4H-SiC [P63mc], Cl on C's site next to Sc on Si's site, 4H polytype, charge -2, on the C site with 4 Si at 1.88 to 1.90 Å and the Si site with 4 C at 1.88 to 1.89 Å, atom: Si with 3 C at 1.85 to 1.86 Å and 3 Si at 2.43 to 2.51 Å, 2.6 Å from the defect by HSE06 ΔSCF on r²SCAN geometries (remark: such values missed their lab check; the frozen core may make Si's shifts 10 to 20% too large) → core-level Si 2p binding-energy shift (relative to the same site in the perfect crystal) -1.70 eV, core-level Si 2p binding-energy shift (relative to the mean over Si's sites in the perfect crystal) -1.68 eV
HfO2/SiO2 on Si0.5Ge0.5(001) strained to Si, Si atom (bonded to 1 F at 1.61 Å, 2 Si at 2.37 to 2.44 Å and 1 Ge at 2.41 Å; bonded to the added F; 0.5 Å into the Si0.5Ge0.5 from the Si0.5Ge0.5/SiO2 interface at the channel's upper face) at a Si dangling bond (backed by two Si and one Ge) with added F (charge 0; 0.2 Å into the amorphous SiO2 from the Si0.5Ge0.5/SiO2 interface at the channel's upper face) in a stack by HSE06 ΔSCF (remark: atoms' shifts narrowly missed their lab check; one small model of the interface; the alloy is an ordered stand-in; the frozen core made Si's shifts 12% too large in test molecules) → core-level Si 2p binding-energy shift (relative to the mean line inside the Si0.5Ge0.5 without the defect) 1.20 eV
SiO2 on 4H-SiC(11-20), Si atom (bonded to 4 C at 1.87 to 1.95 Å; 3.0 Å from the defect's centre; 3.8 Å into the 4H-SiC from the interface) at a Si vacancy (charge -1; spin moment 1 μB; 2.2 Å into the 4H-SiC from the interface) in a stack by r²SCAN ΔSCF on HSE06 geometries (remark: atoms' shifts narrowly missed their lab check; one small model of the interface; the mean of any spin-split line; includes a wider rearrangement of the stack; atoms move off their sites; the frozen core made Si's shifts 12% too large in test molecules) → core-level Si 2p binding-energy shift (relative to the mean line inside the 4H-SiC without the defect) -0.34 eV
HfO<sub>2</sub>/Si(001) interface, Si atom (bonded to 1 P at 2.20 Å and 3 Si at 2.37 to 2.42 Å; bonded to the added P; 1.6 Å into the Si from the interface) at a Si dangling bond (backed by two Si and one O) with P in place of the Si (charge -2; 0.4 Å into the Si from the interface) in a stack by PBEsol ΔSCF on HSE06 geometries (remark: atoms' shifts narrowly missed their lab check; one small model of the interface; includes a wider rearrangement of the stack; the frozen core made Si's shifts 12% too large in test molecules) → core-level Si 2p binding-energy shift (relative to the same atom without the defect) -0.23 eV, initial-state part of the Si 2p shift (relative to the same atom without the defect) -0.20 eV, final-state (screening) part of the Si 2p shift (relative to the same atom without the defect) -0.03 eV